Simulation summary

[r²SCAN] rhombohedral Cr2S3, Br on the S site, site fraction 1/18: cell parameter a = 5.993 Å, c-axis lattice parameter = 17.06 Å, mean dopant–neighbour distance over the 4 closest atoms = 2.658 Å, ΔV/V (per-atom volumes) = 2.577 %